Task: estimate the rVV10 result for WNi<sub>2</sub>Pd<sub>2</sub> [Cm, no. 8] (remark: doubtful: it includes the strain energy of another functional's geometry).
Answer: energy of mixing from WPd4 and WNi4 in the I4/m structure 53.42 meV/atom